Calculated properties

We ran r²SCAN+rVV10 on the ligand transfer F* + Al(C2H5)3 → C2H5* + AlF(C2H5)2, which hands C2H5 to a top Zr atom (originally bonded to 6 F) on β-ZrF4(100) surface (1.54 nm² cell) and found that its C-Zr separation at the saddle point (bond formed in the reaction) is 2.31 angstrom, its Al-F separation at the saddle point (bond formed in the reaction) is 1.96 angstrom, its Al-C separation at the saddle point (bond broken in the reaction) is 2.22 angstrom and its lower bound for the TS imaginary mode (magnitude) is 61 1/cm.